DFT results

## cyclo[C(CC)CCCHCH] adsorbed on Al/Ru-terminated RuAl(110)
r²SCAN+rVV10//rev-vdW-DF2 results
remark: the same calculation in rev-vdW-DF2 missed its lab check; the slab's lower magnetic state isn't used
formation energy (against CH4(g) and H2(g)): 9.48 eV